First-principles data

crystal & case & method & remark & Ir 4f7/2 binding energy (referenced to the Fermi level, calibrated to one measured line) [eV] & XPS chemical shift of Ir 4f7/2 from the substrate component [eV] \\
\hline
bare (111)-oriented iridium surface & surface Ir atom (bonded to 9 Ir, and to C of the adsorbate; 0.1 Å above the adsorbate-free surface's top heavy atom; one of 2 alike) beside reacted CH2 (split into CH (on Ir) and H (on Ir)), coverage 0.98 per nm² & PBEsol ΔSCF on r2SCAN+rVV10 geometries & other products may be lower & 60.57 & -0.23 \\